Nb₁₇SmO₄₄ [I4̄] was studied in r2SCAN meta-GGA, where its volume equals 13.8 Å3/atom.